First-principles data

GGA-PBE predicts that CaAl2ZrO6 in R32 (at 1.5 GPa) has a hole effective mass m_h* harmonically averaged over directions of 0.969 m_0.